Within DFT-PBE, a neutral Cd antisite on the As site (Cd_{As}) (4-fold site) in BaSrCd4As4 in P-3m1 (30-atom cell, from the pure elements) is found to have a formation energy E_f of 2.40 eV.
Within DFT (LDA), a neutral S antisite on the W site (S_{W}) in MoWSSe3 in P3m1 (24-atom cell, from the pure elements) (remark: doubtful: it includes the strain energy of another functional's geometry) is found to have a formation energy E_f of 5.19 eV.
Within DFT (LDA), a neutral Au antisite on the In site (Au_{In}) (4-fold site) in RbAu4In6 in P-6m2 (33-atom cell, from the pure elements) (remark: doubtful: it includes the strain energy of another functional's geometry) is found to have a formation energy E_f of 0.63 eV.
Within PBE+D3(BJ), a neutral O vacancy (V_{O}) (site 2 of 2) in BaO2 in Pnma (24-atom cell, O-rich) (remark: doubtful: it includes the strain energy of another functional's geometry) is found to have a formation energy E_f of 0.70 eV.
Within DFT-PBE, a neutral Ta vacancy (V_{Ta}) in TaNbC2 in R-3m (28-atom cell, from the pure elements) is found to have a formation energy E_f of 4.10 eV.
A neutral Cl interstitial (Cl_{i}) in Y2PCl3 in P4/mmm (24-atom cell, from the pure elements) was studied in DFT-PBEsol, where its formation energy E_f equals -0.39 eV.
Within DFT-PBEsol, neutral interstitial Cu (Cu_{i}) in rutile-type CaBr2 (24-atom cell, Br-rich) is found to have a formation energy E_f of 3.18 eV.
Within DFT-PBEsol, a neutral Si vacancy (V_{Si}) in β-Si3N4 (28-atom cell, N-rich) (remark: doubtful: it includes the strain energy of another functional's geometry) is found to have a formation energy E_f of 8.92 eV.
Within MACE-MPA-0 (machine-learned potential), a neutral Ti vacancy (site 3 of 3) in Ti2GeSi3 in C222 (24-atom cell, from the pure elements) is found to have a formation energy E_f of 3.28 eV.
A neutral O interstitial in Zr2Co21B6 in Fm-3m (29-atom cell, from the pure elements) was studied in DFT-PBEsol (remark: doubtful: it includes the strain energy of another functional's geometry), where its formation energy E_f equals 1.31 eV.
A neutral O vacancy (V_{O}) (3-fold site) in baddeleyite (ZrO2) (24-atom cell, Zr-rich) was studied in DFT-PBE (remark: doubtful: it includes the strain energy of another functional's geometry), where its formation energy E_f equals 0.89 eV.
Within DFT-PBE, a neutral Cl antisite on the Li site (Cl_{Li}) in LiAgCl2 in P3m1 (36-atom cell, from the pure elements) is found to have a formation energy E_f of 4.06 eV.
A neutral Nb antisite on the Ta site (Nb_{Ta}) (site 3 of 3) in Ta5NbN3 in Cm (27-atom cell, from the pure elements) was studied in MACE-MPA-0 (machine-learned potential), where its formation energy E_f equals 0.06 eV.
Within SevenNet-0 (machine-learned potential), a neutral F vacancy (site 3 of 4) in LuSc2F9 in Cmmm (24-atom cell, from the pure elements) is found to have a formation energy E_f of 5.75 eV.
A neutral Pb interstitial (Pb_{i}) in Pb2SnS2Se in P3m1 (24-atom cell, from the pure elements) was studied in DFT-PBE, where its formation energy E_f equals 2.76 eV.
A neutral Se vacancy (V_{Se}) (4-fold site) in lacunar spinel GaTa4Se8 (26-atom cell, from the pure elements) was studied in DFT-r2SCAN, where its formation energy E_f equals 2.94 eV.
Within DFT-PBE, a neutral Al vacancy in BAlSb2 in R3m (28-atom cell, from the pure elements) is found to have a formation energy E_f of 0.66 eV.
In experiments on Te (P3121), the vacancy formation energy is 0.8 eV (single crystal, approximate, from quenched-in acceptor concentration attributed to vacancies, quenching). Within DFT (LDA), a neutral single vacancy (V_{Te}) in trigonal Te in P3121 (27-atom cell, from the pure elements) (remark: doubtful: it includes the strain energy of another functional's geometry) is found to have a formation energy E_f of 0.81 eV.
A neutral Se antisite on the W site (Se_{W}) (next to 3 Se and 3 Te) in WMoSeTe3 in Cm (24-atom cell, from the pure elements) was studied in SevenNet-0 (machine-learned potential) (remark: doubtful: it includes the strain energy of another functional's geometry), where its formation energy E_f equals 1.82 eV.
Within SevenNet-0 (machine-learned potential), a neutral Te vacancy (V_{Te}) (site 1 of 4) in MoSeTe in P3m1 (36-atom cell, from the pure elements) (remark: doubtful: it includes the strain energy of another functional's geometry) is found to have a formation energy E_f of 1.71 eV.
Within RPBE, a neutral C vacancy (V_{C}) in CSi3 in P3m1 (36-atom cell, C-rich) (remark: doubtful: it includes the strain energy of another functional's geometry) is found to have a formation energy E_f of -2.07 eV.
A neutral N vacancy (V_{N}) (next to 1 Al, 1 Ga and 2 In) in InGaAlN3 in Cm (36-atom cell, from the pure elements) was studied in DFT (LDA) (remark: doubtful: it includes the strain energy of another functional's geometry), where its formation energy E_f equals 3.10 eV.
Within DFT (LDA), a neutral P vacancy (V_{P}) in chalcopyrite MgSiP2 (32-atom cell, from the pure elements) (remark: doubtful: it includes the strain energy of another functional's geometry) is found to have a formation energy E_f of 3.11 eV.
A neutral Zn-on-Se antisite in Zn2SeTe in R3m (28-atom cell, from the pure elements) was studied in DFT-r2SCAN (remark: doubtful: it includes the strain energy of another functional's geometry), where its formation energy E_f equals 4.38 eV.
Within DFT-PBEsol, a neutral Ti interstitial (Ti_{i}) in BaTi2As2O in P4/mmm (24-atom cell, from the pure elements) is found to have a formation energy E_f of 1.59 eV.
A neutral Zr vacancy in perovskite BaZrS3 in Pnma (40-atom cell, from the pure elements) was studied in DFT-PBEsol, where its formation energy E_f equals 6.84 eV.
A neutral Ti vacancy (V_{Ti}) (next to 6 C) in Ti2CN in R-3m (32-atom cell, from the pure elements) was studied in DFT-PBE, where its formation energy E_f equals 7.58 eV.
Within DFT (LDA), a neutral S vacancy (V_{S}) (site 2 of 6) in WTaS3Se in P3m1 (36-atom cell, from the pure elements) (remark: doubtful: it includes the strain energy of another functional's geometry) is found to have a formation energy E_f of 4.45 eV.
A neutral Sb vacancy (site 1 of 4) in Sb4STe5 in P1 (30-atom cell, from the pure elements) was studied in PET-MAD-S 1.6+D3(BJ) (machine-learned potential), where its formation energy E_f equals 1.30 eV.
Neutral interstitial H (H_{i}) in NaReO4 in C2/c (24-atom cell, from the pure elements) was studied in PET-OMat-S (machine-learned potential), where its formation energy E_f equals 0.76 eV.
Within DFT-PBEsol, a neutral Mg vacancy (V_{Mg}) in MgCd2ZnS4 in Pm (under -1.2% of biaxial strain in the (001) plane ({10-10} on the underlying hexagonal axes), 32-atom cell, from the pure elements) is found to have a formation energy E_f of 5.56 eV.
Within DFT (LDA), a neutral Si antisite on the Pd site (Si_{Pd}) in Pd2Si in I4/mmm (under +1.5% of biaxial strain in the (001) plane, 24-atom cell, Si-rich) (remark: doubtful: it includes the strain energy of another functional's geometry) is found to have a formation energy E_f of 0.83 eV.